Task: estimate the r2SCAN, with faces that a learned potential relaxed and DFT didn't result for FeSi3 (P21/m).
Answer: energy of formation of a 5 nm nanocrystal based on surface slabs optimised with an ML potential instead of DFT 0.107 eV atom⁻¹

Q: What does r2SCAN+rVV10, with faces that a learned potential relaxed and DFT didn't give for Ag2InTe3 (Cc)?
A: The energy of formation of a 5 nm nanocrystal based on surface slabs optimised with an ML potential instead of DFT is -0.098 eV atom⁻¹.